First-principles data

[transition-state theory on r2SCAN+rVV10] (101)-oriented alpha-cristobalite SiO2 with a silanol number of 4.9 OH/nm2 (all single silanols), reaction Si-O-H* + GaMe3 → Si-O-GaMe2* + CH4 (next cycle's ligand exchange; following O-H* + SiCl4 → O-SiCl3* + HCl and then O-SiCl3* + H2O → O-SiCl2(OH)* + HCl and then O-SiCl2(OH)* + H2O → O-SiCl(OH)2* + HCl and then O-SiCl(OH)2* + H2O → O-Si(OH)3* + HCl; the grafted Si is bonded to one O of the surface), computational cell spanning 1.63 nm^2 (remark: this method missed its lab check on barriers): common logarithm of the reaction rate in s⁻¹ per open site under 1 Torr of reactant gas at 100 °C = 2.2, common logarithm of the reaction rate in s⁻¹ per open site under 1 Torr of reactant gas at 200 °C = 1.8, common logarithm of the reaction rate in s⁻¹ per open site under 1 Torr of reactant gas at 300 °C = 1.6, common logarithm of the reaction rate in s⁻¹ per open site under 1 Torr of reactant gas at 400 °C = 1.5, lg(k/s⁻¹) for passage over the barrier from the adsorbed state at 100 °C = 4.1, lg(k/s⁻¹) for passage over the barrier from the adsorbed state at 200 °C = 6.0
[transition-state theory on r2SCAN+rVV10] unpassivated, adsorbate-free Ge(001) surface, 2×1, reaction B2H6(g) → BH3* + BH3* (dissociative adsorption; the two halves go to neighbouring atoms of two dimers in one row) at whichever two nearby dimer atoms give the lowest path (bare Ge and bare Ge), 2.56 nm² simulation cell (remark: this method missed its lab check on barriers): common logarithm of the barrier-crossing frequency per free site, in s⁻¹, from the gas at 1 Torr and 300 °C = -1.0, common logarithm of the barrier-crossing frequency per free site, in s⁻¹, from the gas at 1 Torr and 400 °C = -0.4, common logarithm of the barrier-crossing frequency per free site, in s⁻¹, from the gas at 1 Torr and 500 °C = 0.1, log10(k/s⁻¹) from an intermediate at 300 °C = 4.5, log10(k/s⁻¹) from an intermediate at 400 °C = 6.0, log10(k/s⁻¹) from an intermediate at 500 °C = 7.0